Task: estimate the r2SCAN result for MoNi3 (space group Pmmn).
Answer: Debye temperature (elastic) 468.6 K